{"compound": "La2Mn2CGe2", "space_group": "C2/m", "system": "(010) surface, 10.2 Å film", "method": "HISS", "near-Fermi-level density of states (DOS, window half-width ≈ 0.2 eV) [states/eV per atom]": 0.317, "spin polarisation of the electronic states near the Fermi level [%]": 37.66, "maximum local spin moment [μ_B]": 3.445}
{"compound": "orthorhombic Se3 Sn2", "space_group": "Pnma, #62", "system": "(001) surface, 21.4 Å film", "method": "HSE06", "IP [eV]": 5.48}
{"compound": "monoclinic Cu7 Ni3", "space_group": "C2/m, #12", "method": "r2SCAN+rVV10", "calculated band gap [eV]": 0.00}
{"compound": "Ag7Cu2In3", "space_group": "Pm", "system": "Sn substituting for In (12-fold site), 1 in 9", "method": "r2SCAN+SOC", "remark": "doubtful: it includes the strain energy of another functional's geometry", "ΔE_sub [eV]": 0.30}
{"compound": "hexagonal Sb4 Zr5", "space_group": "P6_3/mcm, #193", "system": "Hf dopant on a Zr site (7-fold site), 10% Hf", "method": "r2SCAN", "cell parameter a [Å]": 8.810, "lattice constant c [Å]": 5.954, "average bond length at the dopant site (7 nearest neighbors) [Å]": 3.002, "relative change in mean atomic volume [%]": -0.350}
{"compound": "hexagonal Cl1 Sb1 Se1", "space_group": "P6_3mc, #186", "system": "free-standing 2D crystal, 1 layer", "method": "LDA", "remark": "doubtful", "conduction band minimum below the vacuum level [eV]": 5.40}
{"compound": "MgHgTe2", "space_group": "Pmn21", "system": "(100) surface, 11.5 Å film", "method": "r2SCAN", "conduction band minimum below the vacuum level [eV]": 3.91}
{"compound": "tetragonal Co2 Hf1 Ir2 Ti1 Zn2", "space_group": "P-4m2, #115", "system": "neutral Ir-site vacancy, 32-atom cell", "method": "PBEsol", "near-Fermi-level density of states (DOS, window half-width ≈ 0.4 eV) [states/eV per atom]": 0.425}